First-principles data

adsorbate-free Ir (111) facet, C atom (bonded to 3 H and N; one of 8 alike) of intact adsorbed Ti(NMe2)4, coverage 0.98 per nm² by r²SCAN ΔSCF on r²SCAN+rVV10 geometries (remark: its lab check passed, but had no case like this) => C 1s XPS peak position on a Fermi-referenced binding-energy scale calibrated with one measured line 285.22 eV
gaseous IrO(C2H4)Cp by r²SCAN-D4//ωB97X-D3(BJ) => E_T − E_S -0.9 kJ/mol